Calculated properties

formula  space group  system  functional  remark  result
AgIrCa₂N  P4/mmm  -  r²SCAN-L  -  density of states within about 0.4 eV of the Fermi energy 0.380 states/eV per atom
AlZnY₂  Immm  -  PBEsol  -  density of states within about 0.4 eV of the Fermi energy 0.651 states/eV per atom
MoS₃  Imma  -  r²SCAN+SOC  -  density of states within about 0.4 eV of the Fermi energy 0.631 states/eV per atom
Co4SnGe7  P-43m  -  r2SCAN  -  density of states within about 0.4 eV of the Fermi energy 0.521 states/eV per atom; highest zone-center phonon frequency of the computed cell 257.1 cm⁻¹; energy relative to the composition-weighted average of CoSn₂ and CoGe₂ in their Fm3̄m forms 25.05 meV per atom
B1 InP  -  -  r²SCAN-L  -  density of states within about 0.4 eV of the Fermi energy 0.519 states/eV per atom
Ni₄PdCo  P2/m  -  PBEsol+SOC  -  density of states within about 0.4 eV of the Fermi energy 1.442 states/eV per atom; highest spin magnetic moment among all atomic sites 1.849 Bohr magnetons; maximum absolute m_orb over all atomic sites 0.102 Bohr magnetons
Mg4Mn4Sn2SiGe  Imm2  -  PBEsol  -  density of states within about 0.4 eV of the Fermi energy 0.575 states/eV per atom; spin polarization near the Fermi level -21.39 %; G_Hill 41.33 GPa; E_VRH 105.8 GPa; highest zone-center phonon frequency of the computed cell 332.5 cm⁻¹; highest spin magnetic moment among all atomic sites 2.180 Bohr magnetons
CrVB  Ima2  -  rMS-RPBEl  -  density of states within about 0.4 eV of the Fermi energy 0.632 states/eV per atom
SnIn₇Au₂  P1  -  r2SCAN  doubtful  density of states within about 0.4 eV of the Fermi energy 0.356 states/eV per atom; energy relative to the composition-weighted average of AuSn₄ and AuIn₄ in their Ccce forms -8.306 meV per atom
Zn₂Au₈ScHf  P1̄  at 1.5 GPa  r2SCAN  -  density of states within about 0.4 eV of the Fermi energy 0.324 states/eV per atom
FeMnCo₂  P4/mmm  -  HSE06  -  density of states within about 0.4 eV of the Fermi energy 0.420 states/eV per atom; spin polarization near the Fermi level -52.32 %; highest zone-center phonon frequency of the computed cell 298.1 cm⁻¹; highest spin magnetic moment among all atomic sites 3.763 Bohr magnetons
RhMo₂Nb₂Ta  I4mm  -  r2SCAN  -  density of states within about 0.4 eV of the Fermi energy 0.648 states/eV per atom
Rh₂TiHfBa₂P₄  C222  -  vdW-DF  -  density of states within about 0.4 eV of the Fermi energy 0.482 states/eV per atom
1T-TiSe2  P-3m1  -  MVS  -  density of states within about 0.4 eV of the Fermi energy 0.276 states/eV per atom
Al₂Cu₃Ag₂  C2/m  -  PBEsol  -  density of states within about 0.4 eV of the Fermi energy 0.257 states/eV per atom
Nb4MoWC2N4  Cm  -  TM  -  density of states within about 0.4 eV of the Fermi energy 0.193 states/eV per atom; energy relative to the composition-weighted average of Nb₂WCN₂ and Nb₂MoCN₂ in their Amm2 forms -0.907 meV per atom
ordered Ta₁.₇₅Nb₀.₂₅Mo  I4/mmm  -  BEEF-vdW  -  density of states within about 0.4 eV of the Fermi energy 0.979 states/eV per atom; energy relative to the composition-weighted average of Ta₂Mo and Nb₂Mo in their P4/mmm forms 4.685 meV per atom
Cd₄Sr₂Ba₂Si₃Ge  I4mm  -  r²SCAN+SOC  -  density of states within about 0.4 eV of the Fermi energy 0.170 states/eV per atom
AuCo₂Fe₂Ti  Imm2  -  TM  doubtful  density of states within about 0.4 eV of the Fermi energy 0.811 states/eV per atom; spin polarization near the Fermi level -45.06 %; highest spin magnetic moment among all atomic sites 2.394 Bohr magnetons
Pd₄NiCoFe₂P₄  I4̄2m  +2.25% shear strain between [100] and [001]  r2SCAN  -  density of states within about 0.4 eV of the Fermi energy 0.363 states/eV per atom; strain energy 0.841 meV per atom; shear component of the stress tensor 0.979 GPa
Ir4Pt2NiRhAl4  I4mm  -  vdW-DF3-opt1  -  density of states within about 0.4 eV of the Fermi energy 0.866 states/eV per atom
MoHf₅  Cmmm  -  rMGGAC  -  density of states within about 0.4 eV of the Fermi energy 0.886 states/eV per atom
ordered Ta₁.₅Nb₀.₅Au₃  Amm2  -  TASK  -  density of states within about 0.4 eV of the Fermi energy 0.569 states/eV per atom
Al8Cu3Ir  P422  -  OFR2  -  density of states within about 0.4 eV of the Fermi energy 0.367 states/eV per atom
Au₂SbTe  Cm  -  HSEsol  -  density of states within about 0.4 eV of the Fermi energy 0.352 states/eV per atom
WB  P2₁/m  -  HISS  -  density of states within about 0.4 eV of the Fermi energy 0.297 states/eV per atom
TaSn₃Se₆Te₂  P2/m  -  r2SCAN  -  density of states within about 0.4 eV of the Fermi energy 0.223 states/eV per atom
TaSn2  I4/mcm  -  WC  -  density of states within about 0.4 eV of the Fermi energy 0.562 states/eV per atom
Zr2PN  P4/mmm  -  PBEsol  -  density of states within about 0.4 eV of the Fermi energy 0.409 states/eV per atom; G_Hill 105.0 GPa; E_VRH 264.2 GPa; highest zone-center phonon frequency of the computed cell 467.8 cm⁻¹; Poisson's ratio (Hill) 0.259; speed of sound (longitudinal, polycrystalline) 7.166 km/s
GaAlFe₂Ge₂  P4mm  -  SCAN  -  density of states within about 0.4 eV of the Fermi energy 0.516 states/eV per atom
Al₃Pt₂Ru  P4/mmm  -  vdW-DF3-opt1  -  density of states within about 0.4 eV of the Fermi energy 0.249 states/eV per atom
B₂Al₄N₅P  P3m1  -  revTPSS  -  density of states within about 0.4 eV of the Fermi energy 0.071 states/eV per atom